{"compound": "rhombohedral CSi3", "space_group": "R3m", "system": "Sb_{C} center, 1 in 7", "method": "PBEsol", "density of electronic states g(E) within roughly 0.4 eV on either side of the Fermi level [states/eV per atom]": 0.200}
{"compound": "cubic CaMg3F8", "space_group": "Pm-3m", "method": "r²SCAN+D4", "remark": "doubtful: it includes the strain energy of another functional's geometry", "E_form [eV/atom]": -3.8}
{"compound": "LuTiN2", "space_group": "P4/mmm", "method": "PBEsol", "density of electronic states g(E) within roughly 0.2 eV on either side of the Fermi level [states/eV per atom]": 0.301, "average band velocity magnitude at E_F [10⁵ m/s]": 6.179, "arithmetic mean of the Voigt and Reuss shear moduli [GPa]": 178.2, "aggregate Young's modulus Y (VRH) [GPa]": 427.3, "stiffness matrix element C11 [GPa]": 459.3, "stiffness matrix element C12 [GPa]": 148.7}
{"compound": "MgCd2S2Se", "space_group": "Cm", "system": "neutral Mg interstitial, under -2.4% of biaxial strain in the (11-20) plane (on the ordered crystal's own axes), 24-atom cell", "method": "PBEsol", "computed largest gap near E_F [eV]": 0.746, "computed occupied-unoccupied gap [eV]": 0.746}
{"compound": "Ga2AlPAs2", "space_group": "P3m1", "method": "PBE+D3(BJ)", "hole conductivity effective mass (directional harmonic mean) [m_0]": 0.155}
{"compound": "orthorhombic HfZrTi2O8", "space_group": "Imm2", "system": "Nb_{Ti} center (site 1 of 2), 1 in 6", "method": "PET-OMat-S (machine-learned potential)", "energy of substitution [eV]": 1.2}
{"compound": "monoclinic Ni3Sn2Sb2", "space_group": "C2/m", "system": "(110) face, 7.7 Å film", "method": "PBE", "WF [eV]": 4.4}
{"compound": "hexagonal MgCdZnTe3", "space_group": "P63mc", "system": "(10-10) face, 7.7 Å film", "method": "revPBE", "EA [eV]": 3.4}
{"compound": "2H-SnS2", "space_group": "P-3m1", "system": "sheet, 1 layer", "method": "HSEsol", "computed E_g [eV]": 2.4, "expt.": "SnS2 (P-3m1): band gap 2.27 eV (monolayer)"}
{"compound": "tetragonal RbKCl2", "space_group": "P4/mmm", "system": "(110) face, 12.5 Å film", "method": "HSEsol", "EA [eV]": 0.9}
{"compound": "trigonal Si2CGe", "space_group": "P3m1", "system": "(11-20) face, 3.4 Å film", "method": "PBEsol", "density of electronic states g(E) within roughly 0.2 eV on either side of the Fermi level [states/eV per atom]": 0.108}
{"compound": "tetragonal molybdenum(IV) oxide", "system": "(001) face, 6.4 Å film", "method": "CHGNet 0.3.0 (machine-learned potential)", "E_surf [J/m²]": 1.0}
{"compound": "Pt3IrSi4", "space_group": "Cm", "method": "r2SCAN", "volume per atom [Å3/atom]": 15}
{"compound": "fcc palladium", "method": "r2SCAN", "remark": "doubtful", "density of electronic states g(E) within roughly 0.4 eV on either side of the Fermi level [states/eV per atom]": 1.580}
{"compound": "trigonal Mo4SeTe7", "space_group": "P3m1", "system": "H_{i}⁰ center, 36-atom cell", "method": "LDA", "remark": "doubtful", "net spin magnetic moment per cell [μ_B]": 0.258, "largest on-site spin moment [μ_B]": 0.056}
{"compound": "alpha-SnS", "space_group": "Pnma", "system": "Ga substituting for Sn, 6.25% Ga", "method": "rev-vdW-DF2", "remark": "doubtful", "net spin magnetic moment per cell [μ_B]": 0.333, "largest on-site spin moment [μ_B]": 0.086}